First-principles data

With r2SCAN+D3(BJ), we obtain for Nb$_3$WO$_8$ in R3m (remark: doubtful: the cell and its end members may not have kept one structure) a mixing energy relative to NbO$_2$ and WO$_2$ in the R3m structure of 7.083 meV/atom.